hydroxylated α-Al2O3(0001) (15.3 bridging OH per nm²) with adsorbed BH3 (intact molecule, surface coverage 0.73 nm^-2) was studied in ωB97M-V//r²SCAN+rVV10 (remark: not checked against measurements; counts from the monomer, though the vapour can be largely dimers), where its adsorption energy (negative if bound) equals -1.62 eV. Within r²SCAN+rVV10//rev-vdW-DF2, the reaction SiCl2N(CH3)2* → SiClN(CH3)2* + Cl* on Si-terminated Mo3Si(110) (remark: not checked against measurements) is found to have a reaction energy (each species adsorbed separately) of 0.08 eV. Within r2SCAN, substitutional Cl on the O site in a W(110)/monoclinic HfO2(010)/W(110) stack with 5.6 excess O atoms per nm² (2.1 angstrom from the electrode's outer atomic plane at interface no. 1, bonding partners 2 Hf and 2 W, 9.4×10¹³ per square centimetre) (remark: one site in one model; the defect moves or rebonds away from this site; includes another atom's leaving its site; includes a wider rearrangement of the stack; not checked against measurements) is found to have a formation energy at the electrode's Fermi level (against Cl2 molecules and O2 molecules) of 3.92 eV. the CF2⁺ + CF + 2e⁻ channel in electron ionization of gas-phase C2F3 (parent molecule: trifluorovinyl radical) was studied in ωB97M-V//ωB97X-D3(BJ) (remark: not checked against measurements), where its thermochemical threshold energy at 0 K equals 14.07 eV. An O atom (bonded to 2 Ga and 1 Zn; 2.46 Å from the defect) at an O vacancy holding one H (charge -1; as H on metal; the missing O was bonded to 1 Ga and 3 Zn; nearest metals Zn at 1.5 Å, Zn at 1.6 Å, Zn at 1.8 Å, Zn at 2.0 Å and Zn at 3.3 Å) in Ga-Zn-O in the amorphous phase (Ga:Zn at. ratio 1:2) was studied in LAK on r²SCAN geometries (remark: such values missed their lab check; a learned potential made the glass; metals trap two of the electrons, and in HSE06 such forms are almost never as stable as charge +1), where its quadrupole coupling C_Q of ¹⁷O equals -4.30 MHz. Within RPBE on rescaled r²SCAN geometries, a freestanding 1.45-nm-thick (111)-oriented thin film of Cu (space group Fm-3m) (d = 7 ML, current parallel to [1-21], T = 300 K) (remark: not checked against measurements) is found to have a ballistic conductance per width of 20.5 G₀/nm, a ballistic conductance per cross-sectional area of 1.07 ×10¹⁵ S/m², a ratio to the bulk's ballistic conductance per area of 0.999 and a ratio to the bulk's conductivity (at the same constant relaxation time) of 0.969. Within r2SCAN, the (41-54) TB in h.c.p. Ru (remark: not checked against measurements) is found to have a work of separation of 4.60 J/m². An In atom (bonded to 5 O at 2.10 to 2.18 Å) in non-crystalline In2O3 (non-defective cell, melt-quench realization 4) was studied in r2SCAN (remark: such values missed their lab check, which had only other elements; a learned potential made the glass; the sign means little, as η is near 1), where its quadrupole coupling C_Q of ¹¹⁵In equals 170 MHz and its field-gradient asymmetry η equals 0.96. SiClI3* on the Ni-terminated δ-Ni2Si(100) surface (axes b < a < c) was studied in r²SCAN+rVV10//rev-vdW-DF2 (remark: the same calculation in rev-vdW-DF2 missed its lab check on binding energies; some starts fell apart, so it may be short-lived), where its harmonic free energy of adsorption at 10 Pa (200 °C) equals -0.70 eV, its harmonic free energy of adsorption at 10 Pa (300 °C) equals -0.42 eV and its harmonic free energy of adsorption at 10 Pa (400 °C) equals -0.16 eV. Within HSE06 on r²SCAN geometries, manganese on the gallium sublattice at a threading mixed dislocation with b = 1/3⟨11-23⟩ in gallium nitride GaN (space group P63mc) (b = 1/3⟨11-23⟩, line direction [0001], slip plane (1-100), lowest-energy core found, one defect every 10.4 Å along the line) (remark: the same calculation in r2SCAN missed its lab check in Si; may not be converged with the cell's size; the clean core glided as it trapped holes) is found to have a binding energy to the dislocation (positive if they attract, Fermi level 1 eV above the valence band) of 1.91 eV and a binding energy to the dislocation (positive if they attract, Fermi level 2.79 eV above the valence band) of 1.27 eV. Within r²SCAN-D4//ωB97X-D3(BJ), the gas-phase dissociative ionization e⁻ + Rh(MeCp)(CO) → Rh(CO) + MeCp⁺ + 2 e⁻ (remark: not checked against measurements; a ground state's spin is unsure) is found to have a thermochemical threshold energy at 0 K of 10.88 eV. An O atom (bonded to 2 In and 2 Zn; 3.07 Å from the defect) at an O vacancy holding two H (charge +2; as one H on metal and a hydroxyl; the missing O was bonded to 1 In and 3 Zn; nearest metals Zn at 2.0 Å, Zn at 2.3 Å, Zn at 2.4 Å, In at 2.4 Å and Zn at 3.2 Å) in In-Zn-O in the amorphous phase (In:Zn at. ratio 1:3) was studied in HSE06 on r²SCAN geometries (remark: such values missed their lab check; a learned potential made the glass; the sign means little, as η is near 1), where its quadrupole coupling C_Q of ¹⁷O equals 3.70 MHz. splitting of chemisorbed SiH3I into adsorbed SiH3 and an iodine adatom on Si-terminated C54-type TiSi2(111) was studied in harmonic transition-state theory on RPBE//rev-vdW-DF2 (remark: a pose with a barely broken bond is lower; it probably has a faster way to split; the reactant is unbound in this method, so this means little), where its log10 of the forward rate constant in s⁻¹ (200 °C) equals 7.9, its log10 of the forward rate constant in s⁻¹ (300 °C) equals 8.6 and its log10 of the forward rate constant in s⁻¹ (400 °C) equals 9.2. Interstitial Mg in CaF2 (space group Fm-3m) was studied in r2SCAN, where its distance from the Mg atom to its nearest neighbour, F (charge +2) equals 2.13 Å. Within ωB97M-V//ωB97X-D3(BJ), Cl⁻ production by DEA to gas-phase ZrCl3(NCO) with ZrCl2(NCO) as the neutral fragment (remark: not checked against measurements) is found to have a thermochemical threshold energy at 0 K of 1.33 eV. the gas-phase dissociation Rh(CO)3 → Rh(CO)2 + CO was studied in ωB97M-V//ωB97X-D3(BJ) (remark: not checked against measurements), where its bond dissociation energy at 0 K equals 1.26 eV. Within LAK on r²SCAN geometries, an O atom (bonded to 3 Ga at 1.91 to 1.95 Å) in non-crystalline Ga2O3 (non-defective cell, melt-quench realization 3) (remark: such values missed their lab check; a learned potential made the glass; the sign means little, as η is near 1) is found to have a quadrupole coupling C_Q of ¹⁷O of 3.90 MHz. substitutional O on one Si site 0.4 Å below the Si-terminated NbSi2(10-12) surface (oxygen relaxes away from the ideal site) was studied in BEEF-vdW on rescaled rev-vdW-DF2 geometries (remark: the same calculation in rev-vdW-DF2 missed its lab check on pure metals), where its substitution energy (O taken from gaseous H2O minus H2, Si returned to solid Si) equals -0.50 eV and its segregation energy (from the like site 4.1 Å deep, negative if this site is favored) equals -3.36 eV. Within rev-vdW-DF2, the reaction IrH(PF3)4(g) + 1/16 chd(g) → Ir(s) + 4 PF3(g) + 3/8 CH4(g) (chd: 1,3-cyclohexadiene) (remark: this method missed its lab check, putting depositions too far uphill) is found to have an electronic reaction energy of 1.59 eV, a reaction free energy with each gas at 1 bar (200 °C) of -1.13 eV, a reaction free energy with each gas at 1 bar (300 °C) of -1.65 eV and a reaction free energy with each gas at 1 bar (400 °C) of -2.17 eV. Within ωB97M-V//ωB97X-D3(BJ), gaseous RuF3(NH2) (name: amidotrifluororuthenium) (remark: not checked against measurements) is found to have an anion vertical detachment energy of 3.75 eV. the gas-phase reaction AlH2(OiPr) → AlH2 + OiPr was studied in a collision-limit estimate on ωB97M-V//PBE0-D3(BJ) (remark: not checked against measurements), where its log10 of an upper bound on the high-pressure rate constant in s⁻¹ (200 °C) equals -35.8, its log10 of an upper bound on the high-pressure rate constant in s⁻¹ (300 °C) equals -26.4 and its log10 of an upper bound on the high-pressure rate constant in s⁻¹ (400 °C) equals -19.7. wurtzite AlN with O on 6.25% of the anion sites and compensating vacancies on 2.08% of the cation sites ((0001) film at +2% biaxial strain, Al47N45O3 cell) was studied in r2SCAN (remark: the same calculation in r2SCAN+rVV10 missed its lab check), where its optical permittivity perpendicular to c equals 4.13 and its optical permittivity along c equals 4.26. Aluminum diffusing by the vacancy mechanism in tantalum nitride Ta4N3 (space group I4/mmm) (ordered alloy, substitutional on the Ta site, paired with a Ta vacancy) was studied in PBEsol on r²SCAN geometries (remark: not checked against measurements; activation energies built on it missed their lab check), where its migration barrier (within the (001) plane) equals 3.79 eV, its upper bound on the migration barrier (in all three dimensions) equals 4.83 eV and its top of the highest hop in which the guest moves (above the lowest guest-vacancy pair) equals 1.79 eV. HfO2 doped with 12.5% Mo (cation-site basis) in the polar orthorhombic Pca2_1 phase, with 6.25% cation vacancies (cation-site basis) as charge compensation (stress-free, one Hf26Mo4O64 SQS, monodomain, 1 = long axis, 3 = polarization direction with fluorite as the nonpolar reference) was studied in r²SCAN+rVV10 (remark: not checked against measurements; functionals disagree widely), where its piezoelectric constant e33 equals -1.87 C/m². Within r2SCAN, a copper substitutional on gallium (Cu(Ga)) in zinc-blende GaAs (in the q = -2 charge state) (remark: such values missed their lab check; one k-point can split like atoms by about 0.3 eV) is found to have an initial-state As 3d binding-energy shift from the perfect crystal (mean over 4 atoms 2.4 Å from the defect's centre) of -0.92 eV. An O atom (bonded to 1 In, 1 Ga and 2 Zn; 3.69 Å from the defect) at an O vacancy (charge 0; the missing O was bonded to 3 In and 1 Zn; nearest metals In at 1.9 Å, In at 2.2 Å, Zn at 2.3 Å, In at 2.3 Å and Zn at 3.2 Å) in a-InGaZnO (In:Ga:Zn = 4:2:3) was studied in LAK on r²SCAN geometries (remark: such values missed their lab check; a learned potential made the glass; it may ionize in a larger cell), where its quadrupole coupling C_Q of ¹⁷O equals -2.11 MHz. A Mo atom (bonded to 3 O at 2.21 to 2.30 Å and 7 Mo at 2.60 to 3.25 Å; in the electrode's outer plane) in a stack of Mo(110)/a-Al2O3/Mo(110) stack with 6.2 extra O atoms per nm² was studied in LAK ΔSCF on r²SCAN geometries (remark: atoms' shifts narrowly missed their lab check; one small model of the interface; the stack has a lower, rebuilt form), where its core-level Mo 3d5/2 binding energy (from the Fermi level, calibrated to one measured line) equals 228.31 eV and its core-level Mo 3d binding-energy shift (relative to the mean line inside the electrode) equals 0.19 eV. Within B2GP-PLYP-D3(BJ)//ωB97X-D3(BJ), the gas-phase dissociative electron attachment e⁻ + SnH2(NMe2) → SnH(NMe2) + H⁻ (remark: not checked against measurements) is found to have a thermochemical threshold energy at 0 K of 0.84 eV. the aqueous reaction Si(OH)2NH(SiH2NH)2 (ring cluster model of silicon nitride) + H3PO4 with Si–N cleavage at Si(OH)2-NH (1 M etchant, 3 more waters treated explicitly, associative channel) was studied in B3LYP-D4/C-PCM (remark: this method missed its lab check; ωB97M-V's Si-N barriers are far below those from measured etch rates), where its Gibbs energy rise at 25 °C (between the two points that set ωB97M-V's barrier) equals 29.8 kJ/mol. the unimolecular gas-phase decomposition of NbO(OH) to NbO + OH was studied in B2GP-PLYP-D3(BJ)//ωB97X-D3(BJ) (remark: not checked against measurements), where its bond dissociation energy at 0 K equals 4.68 eV. Within rev-vdW-DF2//r²SCAN+rVV10, the reaction O-H* + InCl3 → O-InCl2* + HCl (first ligand exchange) on hydroxylated rutile SnO2(110) (4.7 terminal OH nm⁻², 4.7 bridging OH nm⁻²) (1.29 nm² simulation cell) (remark: r2SCAN+rVV10 missed its lab check on barriers; other bonds change too; sensitive to the slab's thickness) is found to have an activation barrier (from the adsorbed state) of 0.93 eV, a transition-state energy (relative to the separated reactants) of -0.43 eV, a reverse barrier (from the adsorbed products) of 0.05 eV and an overall barrier (largest rise from any state to a later one, desorption included) of 1.11 eV. gaseous MoH2Cl2 (name: dichlorodihydridomolybdenum) was studied in binary-encounter-Bethe (BEB) theory on Hartree-Fock orbitals with an ωB97M-V threshold (remark: not checked against measurements; Hartree-Fock's electronic state may differ from DFT's), where its peak total electron-impact ionization cross section equals 11.1 Å² and its electron energy at the peak of the ionization cross section equals 72 eV.